Simulation summary

Q: What does r²SCAN+SOC give for a neutral platinum vacancy defect (4-fold site) in tetragonal Ca₂Pt₃AlGe₄ (P4̄m2, #115) (30-atom cell)?
A: The DOS near E_F (about ±0.4 eV) is 0.374 states/eV per atom.

Task: estimate the mBEEF result for a neutral antimony vacancy defect in trigonal Ba₃InSb₂O₉ (P3̄m1, #164) (45-atom cell, from the pure elements) (remark: doubtful: it includes the strain energy of another functional's geometry).
Answer: formation enthalpy 5.3 eV

Task: estimate the DFT-PBEsol result for a (100)-oriented film of V₅Mo₂ (about 9 Å thick ({332} on the underlying cubic axes), with Nb for the outermost V).
Answer: work function Φ 3.6 eV

Q: What does MVS give for In3Au6BiSb2 (Cm)?
A: The DOS near E_F (about ±0.4 eV) is 0.344 states/eV per atom.

Task: estimate the DFT-r2SCAN result for InGaS2 (C2/c).
Answer: atomic volume 25 A^3/atom

Task: estimate the WC result for orthorhombic RuPN (Pmn2₁, #31) (remark: doubtful: it includes the strain energy of another functional's geometry).
Answer: ΔE_mix vs. Pnnm RuN₂ and Pnnm RuP₂ -40.92 meV/atom

Q: What does r²SCAN+D3(BJ)-ATM give for the tetragonal TaTi₂O₆(001) surface (P4₂/mnm, #136) (17.9 Å film) (remark: doubtful)?
A: The surface energy γ is 1.5 J m⁻².

Task: estimate the DFT-PBEsol result for a nickel substitutional on iron (site 1 of 3) in rhombohedral W₂Fe₃Al₂ (R3m, #160) (1 in 12).
Answer: cell parameter a 4.041 Å, unit-cell edge length c 19.65 Å, average distance from the impurity site to the 11 nearest atoms 2.588 Å and ΔV_atom/V_atom 0.435 %